First-principles data

1. Cu (Fm-3m), adsorbed atomic H on the (111) surface, unreconstructed, with the B step (close-packed, with a triangular microfacet), on the vicinal (332) surface with terraces 11.7 Å wide, one H per 7.6 Å of step, with H in the terrace's middle, bonded to 2 Cu of the terrace: RPBE on rescaled PBEsol geometries (remark: not checked against measurements; sensitive to the k-mesh) ΔE vs. lowest-energy terrace site 0.13 eV